Computed values

| crystal | symmetry | method | result |
|---|---|---|---|
| HgZnTe2 | R3m | DFT (r2SCAN) | high-frequency dielectric constant ε$_∞$ 10.65 |
| Cu$_2$LiNaO$_4$ | P$\bar{1}$, no. 2 | DFT (r2SCAN) | high-frequency dielectric constant ε$_∞$ 5.64; wavenumber of the softest optical phonon 117 1/cm; ω$_{max}$(Γ) with LO–TO splitting 725 1/cm; frequency ω for in-phase motion of lithium and its periodic copies 274 1/cm |